HfS2(0001) [P-3m1]/CaSc2O4(100) [Pnma] interface by r2SCAN+rVV10 → work of separation 0.35 J/m2, closest atomic contact across the interface 2.81 Å, interface dipole Δ 0.42 eV
Fm-3m NbN(100) on F-43m HfPdSn(100) by r2SCAN+rVV10 (remark: this method failed a lab check: work of separation) → work of separation 1.78 J/m2
WN(10-10) [P-6m2]/MoSi2(001) [I4/mmm] interface by r2SCAN+rVV10 → work of separation 1.83 J/m2, closest atomic contact across the interface 1.84 Å, Φ(WN) − Φ(MoSi2) 0.45 eV
Pt(111) [Fm-3m]/NbGa3(101) [I4/mmm] interface by r2SCAN+rVV10 → work of separation 4.30 J/m2, closest atomic contact across the interface 2.33 Å, Φ(Pt) − Φ(NbGa3) 1.32 eV